Computed values

ErFe6Ga6 in Immm by r²SCAN => local magnetic moment on Er excluding 4f moments -0.15 Bohr magnetons
DyHg₂ in #191 by r²SCAN => local magnetic moment on Dy excluding 4f moments 0.12 Bohr magnetons